Computed values

Compound, Symmetry, System, Method, Remark, Result
F₆Rb₃Rh, P1̄, "neutral F-site vacancy (site 1 of 3), 30-atom cell", GAM, -, net magnetic moment of the simulation cell (spin only) 1 μB; maximum site-projected spin moment 0.741 μB
CoIr₂Mo, Cmcm, "neutral Co-site vacancy, 32-atom cell", r2SCAN+rVV10, "doubtful: a missing or small moment may come from starting with too little spin, or none", electronic DOS in a window of about ±0.4 eV centered on the Fermi energy 0.778 states/eV per atom
CuAu-ordered copper aluminium disulphide, -, "Te dopant on a S site, 1 in 32", HSE06, -, unit cell dimension a 3.729 Å; c-axis length 5.425 Å; average distance from the dopant site to its 4 nearest neighbors 2.551 Å; change in cell volume per atom 1.278 %
FeNi2, I4/mmm, "(110) surface, 8.7 Å film", LDA, -, electronic DOS in a window of about ±0.2 eV centered on the Fermi energy 1.110 states/eV per atom; spin polarization near EF -52.89 %; maximum site-projected spin moment 2.883 μB
chalcopyrite magnesium silicon diphosphide, -, "Mo dopant on a Si site, 1 in 16", PBEsol, -, net magnetic moment of the simulation cell (spin only) 2 μB; maximum site-projected spin moment 1.023 μB
Cd4SeS2Te, Cm, -, LDA, -, atomic volume 27.3 Å^3/atom
CsKOs2F12, R-3m, -, r2SCANh, -, calculated Eg 3.20 eV
Al₂GeMgN₄, I4̄2m, "(100)-oriented surface, 11.3 Å film", N12-SX, -, E_vac − E_CBM 5.53 eV